Calculated properties

## InCrF6 (C2/m)
r2SCAN+U+rVV10 results
Vzz(In): 9.35 ×10²¹ V/m²
(Vxx − Vyy)/Vzz at the In site: 0.70
magnitude of CQ(In): 175 MHz
highest In NQR frequency: 27.9 MHz
Vzz(Cr): 1.26 ×10²¹ V/m²
(Vxx − Vyy)/Vzz at the Cr site: 0.18

## hexagonal La2Pd2SiP (P-6m2, #187)
r²SCAN results
Vzz(La): -4.45 ×10²¹ V/m²
(Vxx − Vyy)/Vzz at the La site: 0.00
magnitude of CQ(La): 22.2 MHz
highest La NQR frequency: 4.75 MHz
Vzz(Si): -1.25 ×10²¹ V/m²
(Vxx − Vyy)/Vzz at the Si site: 0.00